Calculated properties

Within DFT-PBEsol, Sb substituting for Ge (next to 3 Ge and 1 Si) in Ge2Si (C2/m) (under +0.5% of biaxial strain in the (001) plane ({311} on the underlying cubic axes), 1 in 24) is found to have a substitution energy E_sub of 0.76 eV. Within revPBE, gallium at the germanium position (GaGe) (site 3 of 9) in ordered Ge0.9Si0.1 (Cm) (1 out of 27) (remark: doubtful: it includes the strain energy of another functional's geometry) is found to have a substitution energy E_sub of 0.11 eV. Germanium at the phosphorus position (GeP) in Na3As-type Na3P (1 out of 6) was studied in SevenNet-l3i5 (machine-learned potential), where its substitution energy E_sub equals 1.33 eV. Within DFT-PBE, titanium at the zirconium position (TiZr) in ordered Hf0.75Zr0.25O2 (P-4m2) (1 out of 4) is found to have a substitution energy E_sub of 1.40 eV. Sc substituting for Y (site 2 of 2) in cubic Y2O3 (Ia-3) (1 in 16) was studied in DFT-PBE, where its substitution energy E_sub equals 0.31 eV. Within DFT (r2SCAN), copper at the cadmium position (CuCd) (site 4 of 5) in Cd5MgTe6 (P3m1) (1 out of 15) is found to have a substitution energy E_sub of 1.55 eV. Within DFT (LDA), indium at the germanium position (InGe) in ordered Ge0.25Si0.75 (Pmc2_1) (1 out of 8) (remark: doubtful: it includes the strain energy of another functional's geometry) is found to have a substitution energy E_sub of 1.20 eV. Within PBE+rVV10L, silver at the thallium position (AgTl) in Mo3Se3Tl (P6_3/m) (1 out of 4) (remark: doubtful: it includes the strain energy of another functional's geometry) is found to have a substitution energy E_sub of 1.41 eV. Within PET-OMat-S (machine-learned potential), bismuth at the tellurium position (BiTe) in PbSeSnTe (R3m) (1 out of 7) is found to have a substitution energy E_sub of 1.22 eV. Within DFT-PBEsol, ruthenium at the indium position (RuIn) (next to 3 As and 1 P) in CuPt-ordered InP0.5As0.5 (1 out of 14) is found to have a substitution energy E_sub of 1.67 eV. Phosphorus at the oxygen position (PO) (site 1 of 6) in Gd3LaO6 (Pm) (1 out of 18) was studied in DFT (r2SCAN) (remark: doubtful: it includes the strain energy of another functional's geometry), where its substitution energy E_sub equals 5.93 eV. Indium at the niobium position (InNb) in ordered Nb0.25Ta0.75O2 (P4/mmm) (1 out of 4) was studied in DFT (r2SCAN), where its substitution energy E_sub equals -0.27 eV. Within DFT (r2SCAN), phosphorus at the tellurium position (PTe) (3-fold site) in In3Te4 (R-3m) (1 out of 16) (remark: doubtful: it includes the strain energy of another functional's geometry) is found to have a substitution energy E_sub of 1.04 eV. Within BLYP, titanium at the niobium position (TiNb) in C2NbSiTa2 (I4mm) (1 out of 5) (remark: doubtful: it includes the strain energy of another functional's geometry) is found to have a substitution energy E_sub of -0.83 eV. Titanium at the vanadium position (Ti(V)) in BS4V (I-4) (1 out of 5) was studied in PET-OMat-S (machine-learned potential) (remark: doubtful: it relaxed to a cell whose proportions differ from the given one's by over 8%), where its substitution energy E_sub equals -0.35 eV. Within DFT (r2SCAN), tellurium at the bismuth position (TeBi) in BiCaCdF (P4/nmm) (1 out of 8) is found to have a substitution energy E_sub of -0.29 eV. Within PET-OMAD-S (machine-learned potential), Si substituting for Ga in CuAu-I ordered InGaAs2 (P-4m2) (1 in 8) is found to have a substitution energy E_sub of 0.74 eV. Within SevenNet-0 (machine-learned potential), fluorine at the oxygen position (FO) in rutile-type IrO2 (1 out of 16) is found to have a substitution energy E_sub of -0.35 eV. Ga substituting for Si in GeSiO4 (Cmmm) (1 in 8) was studied in DFT (r2SCAN), where its substitution energy E_sub equals 4.35 eV. Ga substituting for Zn in CdZnS2 (R3m) (1 in 7) was studied in revPBE (remark: doubtful: it includes the strain energy of another functional's geometry), where its substitution energy E_sub equals 1.14 eV. Within MACE-MPA-0 (machine-learned potential), copper at the silver position (CuAg) in AgC2KMo2 (P-6m2) (1 out of 4) is found to have a substitution energy E_sub of 0.32 eV. Within DFT (LDA), selenium at the sulfur position (SeS) in galena (PbS) (Fm-3m) (1 out of 16) (remark: doubtful: it includes the strain energy of another functional's geometry) is found to have a substitution energy E_sub of 0.24 eV. Within PET-OMAD-S (machine-learned potential), Hf substituting for Zr (site 1 of 2) in Zr3NbC4 (R-3m) (1 in 12) is found to have a substitution energy E_sub of -0.12 eV. Within DFT (r2SCAN), Se substituting for S (next to 1 Cd and 3 Mg) in MgCdS2 (P3m1) (1 in 18) is found to have a substitution energy E_sub of 0.29 eV. Within DFT (LDA), lanthanum at the barium position (LaBa) in cubic BaF2 (1 out of 8) (remark: doubtful: it includes the strain energy of another functional's geometry) is found to have a substitution energy E_sub of 1.31 eV. Germanium at the aluminum position (GeAl) in AlInO6Sc2 (R3) (1 out of 4) was studied in PET-OMat-S (machine-learned potential), where its substitution energy E_sub equals 4.18 eV. Within DFT-PBE, indium at the germanium position (InGe) (site 2 of 2) in 2H-CaGe2 (1 out of 16) (remark: doubtful: it includes the strain energy of another functional's geometry) is found to have a substitution energy E_sub of 0.32 eV. Al substituting for Si (site 2 of 2) in Pd2Si (P31m) (1 in 9) was studied in r2SCAN+rVV10 (remark: doubtful: it includes the strain energy of another functional's geometry), where its substitution energy E_sub equals -0.02 eV. Arsenic at the silicon position (AsSi) (3-fold site) in RuSiW (P31m) (1 out of 9) was studied in DFT-PBEsol, where its substitution energy E_sub equals 1.04 eV. Tungsten at the tantalum position (WTa) in C2TaTi (R-3m) (1 out of 8) was studied in MACE-MPA-0 (machine-learned potential), where its substitution energy E_sub equals 1.32 eV. Lead at the silicon position (PbSi) in Si2Sr (P4_132) (1 out of 16) was studied in DFT (r2SCAN), where its substitution energy E_sub equals 0.68 eV. Within PET-OMat-S+D3(BJ) (machine-learned potential), germanium at the antimony position (GeSb) (next to 2 Se and 4 Te) in ordered Sb2Se1.5Te1.5 (P-1) (1 out of 12) is found to have a substitution energy E_sub of -0.06 eV.